Simulation summary

Formula, Symmetry, Case, Method, Result
MgCdZn₂O₄, P3m1, biaxially strained by -1% in the (11-20) plane, PBEsol, ε_zz (z normal to the (11-20) plane) 1.226 %
Ir₂Cu, I4/mcm, biaxially strained by -2% in the (001) plane, PBE, density of electronic states g(E) within roughly 0.2 eV on either side of the Fermi level 1.533 states/eV per atom
FeNiGe₂O₆, C2/c, -, PBE+U, largest local magnetic moment (spin contribution) 3.750 μB
HfNb2VC4, R3m, -, PBEsol, heat of formation -0.67 eV/atom